Si–N bond cleavage in the silicon nitride cluster model Si(NHSiH₃)(NH₂)₂-NH₂ by HF with HCl in aqueous solution, microsolvated by 3 additional H2O, c(preassociated etchant) = 1 mol/L, competing associative path, not the lowest path found by PBE0-D3(BJ)/SMD//B3LYP-D4 (remark: this method missed its lab check; ωB97M-V's Si-N barriers are far below those from measured etch rates) → Gibbs free energy barrier at 25 °C (largest rise from the reactants or any preceding minimum) 33.0 kJ/mol
water-induced Si–O bond rupture in a low-κ organosilicate modeled as a Si(CH₃)(OH)₂-OSiH₃ cluster in aqueous solution, no further explicit waters, etchant at 1 mol/L, an alternative to the lowest path found, direct path with no adduct by ωB97M-V/C-PCM//B3LYP-D4 (remark: this method missed its lab check) → Gibbs free energy barrier at 25 °C (largest rise from the reactants or any preceding minimum) 152.9 kJ/mol
H₃O⁺-mediated hydrolysis of the Si–O bond of Si(OH)₃-OH in water, without additional explicit water molecules, etchant 1 mol L⁻¹, associative route by r2SCAN-D4/SMD//B3LYP-D4 (remark: this method missed its lab check; with so few waters the barrier may be far off) → Gibbs free energy barrier at 25 °C (largest rise from the reactants or any preceding minimum) 51.8 kJ/mol, log10 of the pseudo-first-order Eyring rate constant per bond in s⁻¹ at 25 °C and 1 mol/L etchant 3.7
aqueous cleavage of the Si-C bond of SiF3-CH=CH2 (a cluster model of a low-k film, as made or after a plasma) by water, in neat water with 3 additional explicit waters, associative route by ωB97M-V/C-PCM//B3LYP-D4 (remark: this method missed its lab check) → Gibbs free energy barrier at 25 °C (largest rise from the reactants or any preceding minimum) 124.5 kJ/mol, common logarithm of the transition-state theory (TST) rate per bond per second in pure water at 25 °C -9.0
Ga–O scission by HF(aq) in a cluster model of In, Ga, Zn or Sn oxide such as IGZO or ITO (Ga(OH)₂(H₂O)–OZn(OH)(H₂O)₂), explicit solvation by 3 further H2O, 1 mol dm⁻³ etchant, mechanism in which the metal first coordinates the new ligand by LC-ωPBE-D3(BJ)/SMD//B3LYP-D4 (remark: this method missed its lab check; the metal has fewer neighbors than in many solids, so may react far more easily than its film; the metal may hold too few waters; ωB97M-V's barriers on metals are below measured ones; forms with a further bridge, which can be much lower, were left out) → Gibbs free energy barrier at 25 °C (largest rise from the reactants or any preceding minimum) 39.2 kJ/mol, log10 of the pseudo-first-order Eyring rate constant per bond in s⁻¹ at 25 °C and 1 mol/L etchant 5.9
wet chemical oxidation of the Ge-Te bond in GeTe (cluster model GeH₂(OH)-TeGeH₃) by aqueous Br₂, stepwise oxidative pathway, 1 M etchant, 3 added explicit waters by ωB97M-V/C-PCM//B3LYP-D4 (remark: this method missed its lab check) → Gibbs free energy barrier at 25 °C (largest rise from the reactants or any preceding minimum) 35.2 kJ/mol, log10 of the pseudo-first-order Eyring rate constant per bond in s⁻¹ at 25 °C and 1 mol/L etchant 6.6
acid hydrolysis of the Si–O bond in the SiGe cluster model Si(GeH₃)₃-OH by aqueous H₃O⁺, associative pathway, 3 additional explicit waters, etchant concentration 1 mol/L by ωB97M-V/SMD//B3LYP-D4 (remark: this method missed its lab check; probably too high, as the hydronium must stay beside the bond) → Gibbs free energy barrier at 25 °C (largest rise from the reactants or any preceding minimum) 61.8 kJ/mol, log10 of the pseudo-first-order Eyring rate constant per bond in s⁻¹ at 25 °C and 1 mol/L etchant 2.0, log k_2 (Eyring, per bond, k_2 in M⁻¹ s⁻¹, 25 °C, infinite dilution) 2.0
the aqueous cleavage of the Al-N bond of AlF2(H2O)-NHAl(OH)2(H2O) (a cluster model of AlN) by H2O2 (keeping its O-O bond), 3 further explicit waters, etchant at 1 mol/L, a path on which the metal first binds the new group by r2SCAN-D4/SMD//B3LYP-D4 (remark: this method missed its lab check; the metal has fewer neighbors than in many solids, so may react far more easily than its film; the metal may hold too few waters; ωB97M-V's barriers on metals are below measured ones; forms with a further bridge, which can be much lower, were left out) → Gibbs free energy barrier at 25 °C (largest rise from the reactants or any preceding minimum) 58.8 kJ/mol, log10 of the pseudo-first-order Eyring rate constant per bond in s⁻¹ at 25 °C and 1 mol/L etchant 2.5